{"formula": "ZrGeO4 (zirconium orthogermanate)", "sg": "Cmmm, no. 65", "case": "(010) surface, 10.0-Å-thick slab", "xc": "DFT (PBE)", "remark": "doubtful: it includes the strain energy of another functional's geometry", "surface energy γ [J m-2]": 1.1}
{"formula": "Ga2AlAs2P", "sg": "I-4m2, no. 119", "case": "neutral Ga-site vacancy (VGa), 30-atom host supercell", "xc": "DFT (PBEsol)", "remark": "doubtful", "net magnetic moment of the simulation cell (spin only) [μ_B]": 0.001, "largest on-site spin moment [μ_B]": 0.000}
{"formula": "InN (indium(III) nitride)", "case": "P substitutional on N (PN), 1 out of 18", "xc": "DFT (PBE)", "cell length a [angstrom]": 3.614, "unit-cell edge length c [angstrom]": 5.856, "average distance from the dopant site to its 4 nearest neighbors [angstrom]": 2.461, "relative change in volume per atom [%]": 2.902}
{"formula": "KBa4Sb3O", "sg": "I4/mcm, no. 140", "case": "neutral O self-interstitial (O_i), 36-atom host supercell", "xc": "HSEsol", "calculated largest energy gap near the Fermi level [eV]": 1.706, "calculated energy of the lowest unoccupied state relative to the highest occupied state [eV]": 1.706}